Simulation summary

Q: What does r²SCAN give for the (001) surface of HfTa2Si6 [C222] (13.3 Å film)?
A: The γ_surf is 2.50 J/m².

Q: What does PET-OMat-S (machine-learned potential) give for an AlAsIn2P2(010) slab [Imm2] (12.4 Å film)?
A: The γ_surf is 0.60 J/m².

Q: What does MACE-MPA-0 (machine-learned potential) give for a Pt2Mo-type Ni2V(001) slab [Immm] (7.4 Å film)?
A: The γ_surf is 2.60 J/m².

Task: estimate the LAK result for the (010) surface plane of scotlandite (O3PbS) (10.8 Å film) (remark: doubtful: it includes the strain energy of another functional's geometry).
Answer: γ_surf 0.50 J/m²

Task: estimate the PBEsol result for a HfN3Ti2(010) slab [C2/c] (4.6 Å film).
Answer: γ_surf 3.12 J/m²

Q: What does PBEsol give for an Al5Cu3Ir(010) slab [Imm2] (19.5 Å film)?
A: The γ_surf is 1.22 J/m².

Task: estimate the PBEsol result for the (010) surface of TiPdSi2 [Pmn21] (11.8 Å film) (remark: doubtful: it includes the strain energy of another functional's geometry).
Answer: γ_surf 1.07 J/m²

Task: estimate the SevenNet-l3i5 (machine-learned potential) result for a C2CrMo3N2(11-20) slab [P-6m2] (4.2 Å film).
Answer: γ_surf 2.30 J/m²

Task: estimate the PBEsol result for the (110) surface of FeNi2 [Pmmm] (8.1 Å film).
Answer: γ_surf 2.35 J/m²

Q: What does PBEsol give for a CsF2N2Re(001) slab [C2/c] (9.2 Å film)?
A: The γ_surf is 0.14 J/m².

Q: What does PBEsol give for a CoNi2Si6(10-10) slab [P-3m1] (6.5 Å film)?
A: The γ_surf is 1.86 J/m².

Q: What does PBEsol give for a L10 IrV(110) slab [P4/mmm] (5.8 Å film)?
A: The γ_surf is 3.34 J/m².

Q: What does EAM (force field) give for an AgAu6(001) slab [C2/m] (12.7 Å film)?
A: The γ_surf is 1.28 J/m².

Task: estimate the PBEsol result for the (10-10) surface of HfZr2CN2 [P-3m1] (5.6 Å film).
Answer: γ_surf 3.00 J/m²

Task: estimate the PBE result for a PtRh(10-10) slab [R-3m] (5.5 Å film) (remark: doubtful: it includes the strain energy of another functional's geometry).
Answer: γ_surf 2.00 J/m²

Q: What does PBEsol give for a BrIIn2(010) slab [Amm2] (4.6 Å film)?
A: The γ_surf is 0.13 J/m².

Q: What does PET-OMat-S (machine-learned potential) give for the (10-10) surface of hcp Pd [P63/mmc] (14.1 Å film)?
A: The γ_surf is 1.28 J/m².
When Pd (fcc, Fm-3m) is measured, the mean surface energy is 2.1 J/m².

Task: estimate the r²SCAN result for a NRe3(11-20) slab [P-6m2] (4.2 Å film).
Answer: γ_surf 3.82 J/m²

Q: What does EAM (force field) give for an AgZr2(001) slab [I4/mmm] (17.9 Å film)?
A: The γ_surf is 1.96 J/m².

Task: estimate the PET-OMAD-S (machine-learned potential) result for a rutile O2W(100) slab (15.0 Å film).
Answer: γ_surf 1.65 J/m²

Q: What does revPBE give for a t-HfO2(100) slab (3.6 Å film) (remark: doubtful: it includes the strain energy of another functional's geometry)?
A: The γ_surf is 0.69 J/m².

Q: What does PET-MAD-S 1.6 (machine-learned potential) give for a chalcopyrite AgGaSe2(110) slab (6.4 Å film)?
A: The γ_surf is 0.37 J/m².

Q: What does LDA give for the (110) surface of MgO [F-43m] (8.0 Å film)?
A: The γ_surf is 1.60 J/m².
Measurements on MgO (Fm-3m) find a surface energy of 1.2 J/m² (experimental).

Task: estimate the MACE-MPA-0 (machine-learned potential) result for the (010) surface of Pb3HgSeTe3 [Amm2] (6.1 Å film).
Answer: γ_surf 0.27 J/m²

Q: What does RPBE give for a Ge6NbTa2(001) slab [C222] (20.2 Å film) (remark: doubtful: it includes the strain energy of another functional's geometry)?
A: The γ_surf is 1.48 J/m².

Q: What does PET-OMat-S (machine-learned potential) give for a MoRe2Ti(110) slab [Fm-3m] (6.6 Å film)?
A: The γ_surf is 2.96 J/m².

Task: estimate the PBEsol result for a LaPd2Sb2(100) slab [P4/nmm] (7.0 Å film).
Answer: γ_surf 0.94 J/m²

Q: What does rSCAN give for a K2Te(111) slab [Fm-3m] (4.8 Å film) (remark: doubtful: it includes the strain energy of another functional's geometry)?
A: The γ_surf is 0.16 J/m².

Q: What does PET-MAD-S 1.6 (machine-learned potential) give for a BiLa4Sb(100) slab [I4mm] (4.7 Å film)?
A: The γ_surf is 0.83 J/m².

Q: What does PBE give for the (11-20) surface of IrCoSi4 [R-3m] (3.9 Å film)?
A: The γ_surf is 1.40 J/m².

Task: estimate the PBE+D3 result for a w-AlN(10-10) slab (10.8 Å film) (remark: doubtful: it includes the strain energy of another functional's geometry).
Answer: γ_surf 2.47 J/m²

Q: What does LDA give for an AgInNaY(110) slab [P4mm] (7.7 Å film) (remark: doubtful: it includes the strain energy of another functional's geometry)?
A: The γ_surf is 0.90 J/m².